Calculated properties

We ran r2SCAN on a WMoN(100) slab [I-4m2, tetragonal] (6.3 Å film) and found that its surface energy σ is 2.1 J/m².

When a Pd<sub>2</sub>Ni<sub>3</sub>(001) slab [C2/m, monoclinic] (5.5 Å film) is calculated with PBE, the surface energy σ is 1.8 J/m².